Calculated properties

InGaZnO4 (amorphous, low density, 4.75 g/cm³), 24 Zn atoms, sample 4, generated by quenching, no defect introduced
functional: HSE06 on r2SCAN geometries
remark: such values missed their lab check; a learned potential made the glass
mean absolute ⁶⁷Zn quadrupolar coupling constant C_Q over all sites: 27.6 MHz
mean absolute ⁶⁷Zn C_Q of the 22 ZnO4 sites: 25.6 MHz

amorphous indium gallium zinc oxide with an atomic ratio of In:Ga:Zn = 2:2:1, 14 Zn atoms, sample 2, generated by quenching, no defect introduced
functional: LAK on r2SCAN geometries
remark: such values missed their lab check; a learned potential made the glass
mean absolute ⁶⁷Zn quadrupolar coupling constant C_Q over all sites: 19.8 MHz
mean absolute ⁶⁷Zn C_Q of the 11 ZnO4 sites: 21.6 MHz
mean absolute ⁶⁷Zn C_Q of the 3 ZnO5 sites: 13.0 MHz

amorphous indium gallium zinc oxide with an atomic ratio of In:Ga:Zn = 2:1:1, 18 Zn atoms, sample 7, generated by quenching, no defect introduced
functional: DFT (r2SCAN)
remark: such values missed their lab check; a learned potential made the glass
mean absolute ⁶⁷Zn quadrupolar coupling constant C_Q over all sites: 26.0 MHz
mean absolute ⁶⁷Zn C_Q of the 14 ZnO4 sites: 24.1 MHz
mean absolute ⁶⁷Zn C_Q of the 3 ZnO5 sites: 26.4 MHz

a-In-Zn-O (cation ratio In:Zn = 1:1), 36 Zn atoms, sample 4, generated by quenching, no defect introduced
functional: HSE06 on r2SCAN geometries
remark: such values missed their lab check; a learned potential made the glass
mean absolute ⁶⁷Zn quadrupolar coupling constant C_Q over all sites: 22.1 MHz
mean absolute ⁶⁷Zn C_Q of the 32 ZnO4 sites: 22.3 MHz
mean absolute ⁶⁷Zn C_Q of the 4 ZnO5 sites: 20.7 MHz

amorphous indium gallium zinc oxide with an atomic ratio of In:Ga:Zn = 4:2:3, 24 Zn atoms, sample 4, generated by quenching, no defect introduced
functional: HSE06 on r2SCAN geometries
remark: such values missed their lab check; a learned potential made the glass
mean absolute ⁶⁷Zn quadrupolar coupling constant C_Q over all sites: 23.3 MHz
mean absolute ⁶⁷Zn C_Q of the 20 ZnO4 sites: 24.5 MHz
mean absolute ⁶⁷Zn C_Q of the 4 ZnO5 sites: 17.3 MHz

amorphous In-Ga-Zn oxide (In:Ga:Zn = 1:4:1), 12 Zn atoms, defect-free, quenched sample 2
functional: DFT (r2SCAN)
remark: such values missed their lab check; a learned potential made the glass
mean absolute ⁶⁷Zn quadrupolar coupling constant C_Q over all sites: 18.5 MHz
mean absolute ⁶⁷Zn C_Q of the 7 ZnO4 sites: 21.9 MHz
mean absolute ⁶⁷Zn C_Q of the 5 ZnO5 sites: 13.8 MHz

amorphous In-Zn oxide (In:Zn = 5:1), 12 Zn atoms, defect-free, quenched sample 2
functional: LAK on r2SCAN geometries
remark: such values missed their lab check; a learned potential made the glass
mean absolute ⁶⁷Zn quadrupolar coupling constant C_Q over all sites: 19.4 MHz
mean absolute ⁶⁷Zn C_Q of the 8 ZnO4 sites: 19.8 MHz
mean absolute ⁶⁷Zn C_Q of the 4 ZnO5 sites: 18.6 MHz

amorphous indium gallium zinc oxide with an atomic ratio of In:Ga:Zn = 1:1:2, 36 Zn atoms, sample 6, generated by quenching, no defect introduced
functional: DFT (r2SCAN)
remark: such values missed their lab check; a learned potential made the glass
mean absolute ⁶⁷Zn quadrupolar coupling constant C_Q over all sites: 21.5 MHz
mean absolute ⁶⁷Zn C_Q of the 29 ZnO4 sites: 22.0 MHz
mean absolute ⁶⁷Zn C_Q of the 7 ZnO5 sites: 19.4 MHz

amorphous indium gallium zinc oxide with an atomic ratio of In:Ga:Zn = 5:1:3, 24 Zn atoms, sample 4, generated by quenching, no defect introduced
functional: DFT (r2SCAN)
remark: such values missed their lab check; a learned potential made the glass
mean absolute ⁶⁷Zn quadrupolar coupling constant C_Q over all sites: 21.9 MHz
mean absolute ⁶⁷Zn C_Q of the 21 ZnO4 sites: 21.8 MHz
mean absolute ⁶⁷Zn C_Q of the 3 ZnO5 sites: 23.0 MHz

amorphous indium gallium zinc oxide with an atomic ratio of In:Ga:Zn = 5:1:6, 36 Zn atoms, sample 2, generated by quenching, no defect introduced
functional: DFT (r2SCAN)
remark: such values missed their lab check; a learned potential made the glass
mean absolute ⁶⁷Zn quadrupolar coupling constant C_Q over all sites: 20.6 MHz
mean absolute ⁶⁷Zn C_Q of the 29 ZnO4 sites: 21.4 MHz
mean absolute ⁶⁷Zn C_Q of the 7 ZnO5 sites: 17.0 MHz

amorphous indium gallium zinc oxide with an atomic ratio of In:Ga:Zn = 2:1:2, 28 Zn atoms, sample 1, generated by quenching, no defect introduced
functional: LAK on r2SCAN geometries
remark: such values missed their lab check; a learned potential made the glass
mean absolute ⁶⁷Zn quadrupolar coupling constant C_Q over all sites: 24.4 MHz
mean absolute ⁶⁷Zn C_Q of the 21 ZnO4 sites: 23.0 MHz
mean absolute ⁶⁷Zn C_Q of the 6 ZnO5 sites: 23.8 MHz

amorphous indium gallium zinc oxide with an atomic ratio of In:Ga:Zn = 3:1:2, 24 Zn atoms, sample 5, generated by quenching, no defect introduced
functional: HSE06 on r2SCAN geometries
remark: such values missed their lab check; a learned potential made the glass
mean absolute ⁶⁷Zn quadrupolar coupling constant C_Q over all sites: 20.0 MHz
mean absolute ⁶⁷Zn C_Q of the 20 ZnO4 sites: 21.5 MHz
mean absolute ⁶⁷Zn C_Q of the 3 ZnO5 sites: 11.7 MHz

amorphous Ga-Zn oxide (Ga:Zn = 1:5), 60 Zn atoms, defect-free, quenched sample 1
functional: LAK on r2SCAN geometries
remark: such values missed their lab check; a learned potential made the glass
mean absolute ⁶⁷Zn quadrupolar coupling constant C_Q over all sites: 22.7 MHz
mean absolute ⁶⁷Zn C_Q of the 3 ZnO3 sites: 52.4 MHz
mean absolute ⁶⁷Zn C_Q of the 54 ZnO4 sites: 21.2 MHz
mean absolute ⁶⁷Zn C_Q of the 3 ZnO5 sites: 20.5 MHz

a-Ga-Zn-O (cation ratio Ga:Zn = 1:1), 36 Zn atoms, sample 2, generated by quenching, no defect introduced
functional: DFT (r2SCAN)
remark: such values missed their lab check; a learned potential made the glass
mean absolute ⁶⁷Zn quadrupolar coupling constant C_Q over all sites: 22.4 MHz
mean absolute ⁶⁷Zn C_Q of the 30 ZnO4 sites: 22.0 MHz
mean absolute ⁶⁷Zn C_Q of the 5 ZnO5 sites: 21.0 MHz

amorphous indium gallium zinc oxide with an atomic ratio of In:Ga:Zn = 10:1:1, defects: none
functional: HSE06 on r2SCAN geometries
remark: such values missed their lab check; a learned potential made the glass
mean size of the quadrupole coupling C_Q of ⁶⁷Zn (highest of 4 quenched samples): 26.6 MHz
scatter (1σ) of the mean size of the quadrupole coupling C_Q of ⁶⁷Zn (over 4 quenched samples): 4.4 MHz
mean size of the quadrupole coupling C_Q of ⁷¹Ga (mean over 4 quenched samples): 14.3 MHz
mean size of the quadrupole coupling C_Q of ⁷¹Ga (lowest of 4 quenched samples): 12.3 MHz
mean size of the quadrupole coupling C_Q of ⁷¹Ga (highest of 4 quenched samples): 17.7 MHz
scatter (1σ) of the mean size of the quadrupole coupling C_Q of ⁷¹Ga (over 4 quenched samples): 2.4 MHz

amorphous In-Ga-Zn oxide (In:Ga:Zn = 2:1:3), 36 Zn atoms, defect-free, quenched sample 1
functional: DFT (r2SCAN)
remark: such values missed their lab check; a learned potential made the glass
mean absolute ⁶⁷Zn quadrupolar coupling constant C_Q over all sites: 23.1 MHz
mean absolute ⁶⁷Zn C_Q of the 30 ZnO4 sites: 21.4 MHz
mean absolute ⁶⁷Zn C_Q of the 4 ZnO5 sites: 22.3 MHz

a-In-Zn-O (cation ratio In:Zn = 1:3), 54 Zn atoms, sample 1, generated by quenching, no defect introduced
functional: DFT (r2SCAN)
remark: such values missed their lab check; a learned potential made the glass
mean absolute ⁶⁷Zn quadrupolar coupling constant C_Q over all sites: 20.8 MHz
mean absolute ⁶⁷Zn C_Q of the 48 ZnO4 sites: 20.9 MHz
mean absolute ⁶⁷Zn C_Q of the 5 ZnO5 sites: 13.4 MHz

amorphous indium gallium zinc oxide with an atomic ratio of In:Ga:Zn = 3:2:1, 12 Zn atoms, sample 2, generated by quenching, no defect introduced
functional: HSE06 on r2SCAN geometries
remark: such values missed their lab check; a learned potential made the glass
mean absolute ⁶⁷Zn quadrupolar coupling constant C_Q over all sites: 22.2 MHz
mean absolute ⁶⁷Zn C_Q of the 8 ZnO4 sites: 23.0 MHz
mean absolute ⁶⁷Zn C_Q of the 4 ZnO5 sites: 20.5 MHz

amorphous indium gallium zinc oxide with an atomic ratio of In:Ga:Zn = 1:1:4, 48 Zn atoms, sample 3, generated by quenching, no defect introduced
functional: DFT (r2SCAN)
remark: such values missed their lab check; a learned potential made the glass
mean absolute ⁶⁷Zn quadrupolar coupling constant C_Q over all sites: 18.3 MHz
mean absolute ⁶⁷Zn C_Q of the 40 ZnO4 sites: 18.5 MHz
mean absolute ⁶⁷Zn C_Q of the 7 ZnO5 sites: 17.4 MHz

amorphous indium gallium zinc oxide with an atomic ratio of In:Ga:Zn = 3:1:1, defects: none
functional: r2SCAN with semicore states
remark: such values missed their lab check; a learned potential made the glass
mean size of the quadrupole coupling C_Q of ⁶⁷Zn (highest of 4 quenched samples): 26.1 MHz
scatter (1σ) of the mean size of the quadrupole coupling C_Q of ⁶⁷Zn (over 4 quenched samples): 2.7 MHz
mean size of the quadrupole coupling C_Q of ⁷¹Ga (mean over 4 quenched samples): 18.9 MHz
mean size of the quadrupole coupling C_Q of ⁷¹Ga (lowest of 4 quenched samples): 17.2 MHz
mean size of the quadrupole coupling C_Q of ⁷¹Ga (highest of 4 quenched samples): 21.7 MHz
scatter (1σ) of the mean size of the quadrupole coupling C_Q of ⁷¹Ga (over 4 quenched samples): 2.0 MHz